{"compound": "Ti2AlO", "space_group": "P6_3/mmc", "method": "HSE12", "density of states within about 0.2 eV of the Fermi level [states/eV per atom]": 0.418}
{"compound": "Nb2Ru", "space_group": "I4/mmm", "method": "r²SCAN", "density of states within about 0.2 eV of the Fermi level [states/eV per atom]": 0.842, "mean Fermi velocity [10⁵ m/s]": 4.156, "shear modulus (Hill average) [GPa]": 65.66, "Young's modulus (Hill average) [GPa]": 179.7, "elastic constant C11 [GPa]": 308.4, "elastic constant C12 [GPa]": 233.8}
{"compound": "BaIrSnO6", "space_group": "P312", "method": "PBEsol", "remark": "not the ground state", "density of states within about 0.2 eV of the Fermi level [states/eV per atom]": 0.432, "spin polarisation near the Fermi level [%]": 45.76, "shear modulus (Hill average) [GPa]": 33.83, "Young's modulus (Hill average) [GPa]": 89.98, "elastic constant C11 [GPa]": 176.9, "elastic constant C12 [GPa]": 99.82}
{"compound": "Ba2Ag", "space_group": "Amm2", "method": "MS-B86bl", "density of states within about 0.2 eV of the Fermi level [states/eV per atom]": 0.914, "mean Fermi velocity [10⁵ m/s]": 3.314}
{"compound": "Ta4WV", "space_group": "P4/mmm", "method": "r2SCAN+rVV10", "density of states within about 0.2 eV of the Fermi level [states/eV per atom]": 1.158}
{"compound": "1T-silicon ditelluride", "system": "+2% uniaxial strain along [11-20]", "method": "r²SCAN", "density of states within about 0.2 eV of the Fermi level [states/eV per atom]": 0.384, "mean Fermi velocity [10⁵ m/s]": 5.045}
{"compound": "Mg2La2Au2Si3Ge", "space_group": "C2", "method": "vdW-DF2", "density of states within about 0.2 eV of the Fermi level [states/eV per atom]": 0.503}
{"compound": "Y3PdAg2", "space_group": "P-3m1", "method": "r²SCAN", "density of states within about 0.2 eV of the Fermi level [states/eV per atom]": 0.617, "Drude plasma energy (mean over directions) [eV]": 4.793, "Drude plasma energy (along c) [eV]": 4.575, "resistivity times mean free path, ρλ (mean over directions) [10⁻¹⁶ Ω m²]": 13.03, "resistivity times mean free path, ρλ (in the basal plane) [10⁻¹⁶ Ω m²]": 12.61, "resistivity times mean free path, ρλ (along c) [10⁻¹⁶ Ω m²]": 13.96}
{"compound": "YTiRuAg", "space_group": "P4mm", "system": "on the lattice of YScRuAg", "method": "vdW-DF2", "density of states within about 0.2 eV of the Fermi level [states/eV per atom]": 1.093, "mean Fermi velocity [10⁵ m/s]": 2.459}
{"compound": "NiAl4", "space_group": "R-3m", "method": "r²SCAN", "density of states within about 0.2 eV of the Fermi level [states/eV per atom]": 0.389, "Drude plasma energy (mean over directions) [eV]": 7.906, "Drude plasma energy (in the basal plane) [eV]": 7.568, "Drude plasma energy (along c) [eV]": 8.542, "resistivity times mean free path, ρλ (mean over directions) [10⁻¹⁶ Ω m²]": 8.292, "resistivity times mean free path, ρλ (in the basal plane) [10⁻¹⁶ Ω m²]": 9.088}
{"compound": "TiZn2Sb", "space_group": "I-4m2", "method": "HSE06", "density of states within about 0.2 eV of the Fermi level [states/eV per atom]": 0.377, "mean Fermi velocity [10⁵ m/s]": 5.038}
{"compound": "Zr2MoAu", "space_group": "Fm-3m", "system": "+3% biaxial strain in the (001) plane", "method": "HSE06", "density of states within about 0.2 eV of the Fermi level [states/eV per atom]": 0.742, "mean Fermi velocity [10⁵ m/s]": 4.118, "energy relative to the unstrained cell [meV/atom]": 21.58, "mean in-plane stress, positive in tension [GPa]": 6.289}
{"compound": "PdNiGeSi", "space_group": "Pmc2_1", "method": "PBEsol", "density of states within about 0.2 eV of the Fermi level [states/eV per atom]": 0.279, "shear modulus (Hill average) [GPa]": 66.54, "Young's modulus (Hill average) [GPa]": 175.4, "Poisson's ratio (Hill average)": 0.318, "longitudinal speed of sound in a polycrystal [km/s]": 5.595, "transverse speed of sound in a polycrystal [km/s]": 2.888}
{"compound": "PdGa2", "space_group": "I4/mcm", "method": "HSE12s", "density of states within about 0.2 eV of the Fermi level [states/eV per atom]": 0.321}
{"compound": "Cr2In", "space_group": "I4/mmm", "method": "PBEsol", "density of states within about 0.2 eV of the Fermi level [states/eV per atom]": 0.910, "mean Fermi velocity [10⁵ m/s]": 2.854, "shear modulus (Hill average) [GPa]": 88.56, "Young's modulus (Hill average) [GPa]": 227.5, "elastic constant C11 [GPa]": 312.0, "elastic constant C12 [GPa]": 114.0}
{"compound": "CaCuRuGe2", "space_group": "I-4m2", "method": "HSE06", "density of states within about 0.2 eV of the Fermi level [states/eV per atom]": 0.467}
{"compound": "Mo5Ru", "space_group": "P4/mmm", "method": "PBEsol", "density of states within about 0.2 eV of the Fermi level [states/eV per atom]": 1.035, "Drude plasma energy (mean over directions) [eV]": 5.297, "Drude plasma energy (in the basal plane) [eV]": 5.485, "Drude plasma energy (along c) [eV]": 4.900, "resistivity times mean free path, ρλ (mean over directions) [10⁻¹⁶ Ω m²]": 7.821, "resistivity times mean free path, ρλ (in the basal plane) [10⁻¹⁶ Ω m²]": 6.824}
{"compound": "HfTaIr4Zn2", "space_group": "P4/mmm", "method": "HSE06", "density of states within about 0.2 eV of the Fermi level [states/eV per atom]": 0.215}
{"compound": "HfTiSi", "space_group": "Ima2", "method": "PBEsol", "density of states within about 0.2 eV of the Fermi level [states/eV per atom]": 0.479, "shear modulus (Hill average) [GPa]": 102.1, "Young's modulus (Hill average) [GPa]": 248.7, "Poisson's ratio (Hill average)": 0.218, "longitudinal speed of sound in a polycrystal [km/s]": 5.797, "transverse speed of sound in a polycrystal [km/s]": 3.481}
{"compound": "LaAu4Zn", "space_group": "F-43m", "system": "on the lattice of LaPt4Zn", "method": "HISS", "density of states within about 0.2 eV of the Fermi level [states/eV per atom]": 0.408}
{"compound": "Y6AlGaN2", "space_group": "Fm-3m", "system": "+4.5% shear strain between [110] and [001]", "method": "LDA", "density of states within about 0.2 eV of the Fermi level [states/eV per atom]": 0.359, "energy relative to the unstrained cell [meV/atom]": 8.431, "shear stress [GPa]": 2.970}
{"compound": "RhNi2Mg3", "space_group": "P4/mmm", "method": "r²SCAN", "density of states within about 0.2 eV of the Fermi level [states/eV per atom]": 0.373}
{"compound": "HfZr3CN2", "space_group": "Imm2", "method": "HSE03+SOC", "density of states within about 0.2 eV of the Fermi level [states/eV per atom]": 0.528}
{"compound": "Ta2Co", "space_group": "I4/mcm", "method": "BEEF-vdW", "density of states within about 0.2 eV of the Fermi level [states/eV per atom]": 0.860}